Calculated properties

amorphous InGaZnO4 (cooled at 270 K/ps), O atom (bonded to 1 Ga and 2 Zn; 2.51 Å from the defect) at an O vacancy (charge +2; the missing O was bonded to 1 In, 1 Ga and 1 Zn; nearest metals In at 1.9 Å, Zn at 2.0 Å, Ga at 2.5 Å, Ga at 3.1 Å and Ga at 3.3 Å) by DFT (r2SCAN) (remark: such values missed their lab check; a learned potential made the glass) => ¹⁷O C_Q 4.57 MHz, electric-field-gradient (EFG) asymmetry η 0.53